Computed values

Task: estimate the r²SCAN result for Zn2SnO4 (P4122), with 25% of Sn replaced by Ti (3.1 × 10^21 cm^-3) (periodic array of neutral dopants, at the undoped r2SCAN lattice, site symmetry 2) (remark: not checked against measurements).
Answer: avg. NN bond length at the Ti atom 2.007 Å, shortest bond length around Ti 1.874 Å, maximum nearest-neighbour distance of Ti 2.148 Å, off-site displacement of the titanium atom 0.11 Å and mean undoped-host bond length at the substitution site 2.076 Å